DFT results

When SnSiC2 (space group P3m1) (-2% uniaxial strain along [0001]) is calculated with GGA-PBEsol, the electron effective mass is 0.39 m_e.

We ran GGA-PBEsol on orthorhombic tridymite (SiO2) (space group No. 20) and found that its electron effective mass is 0.55 m_e. Experiment gives SiO2 (amorphous) an electron mass of 0.5 m_e (film, tunnelling effective mass, thermally grown thin oxide, Fowler-Nordheim tunnelling).